1. Al<sub>7</sub>BN<sub>8</sub> (Cm, no. 8), Gd substituting for Al, chemically ordered alloy, 4b site, 4 N neighbors, mean bond length 1.90 Å: r2SCAN distance from the Gd atom to its nearest neighbour, N (charge +2) 2.16 Å, displacement of the Gd atom from the lattice site (charge +2) 0.78 Å, distance from the Gd atom to its nearest neighbour, N (charge 0) 2.15 Å, displacement of the Gd atom from the lattice site (charge 0) 0.06 Å, distance from the Gd atom to its nearest neighbour, N (charge -1) 2.20 Å, displacement of the Gd atom from the lattice site (charge -1) 0.11 Å